a Si dangling bond (backed by three O) with added H near the interface of SiO2 on Si(001) (model 4), 3.8 Å into the amorphous SiO2 from interface 1; HSE06 (remark: one site in one model; shallow levels aren't counted; a lower structure may be missing); Fermi-level-independent charge state within the band gap of Si: 0.00 e